A neutral Ni-on-Co antisite in CoNi3 [Cmmm] (32-atom cell) was studied in PBEsol, where its density of states within about 0.4 eV of the Fermi level equals 1.347 states/eV per atom, its spin polarisation near the Fermi level equals -69.48 %, its net spin moment of the cell equals 27.64 μB and its largest spin moment on one atom equals 1.692 μB.

Within r2SCAN+rVV10, a slab model of the (001) surface of MoPt2 (thickness ≈ 12 Å) is found to have a density of states within about 0.2 eV of the Fermi level of 0.810 states/eV per atom.

the orthorhombic PtSi(010) surface (7.2 Å thick film) was studied in r2SCAN (remark: doubtful: it includes the strain energy of another functional's geometry), where its surface energy equals 1.6 J/m2.

SnGeO4 [Pc] was studied in PBEsol, where its energy of formation equals -1.5 eV/atom.